Calculated properties

Crystal  Space group  Theory  Mean bond length at the Ta site for 14-fold coordination [angstrom]
AlTa$_2$W$_5$  Pm, #6  r2SCAN  2.951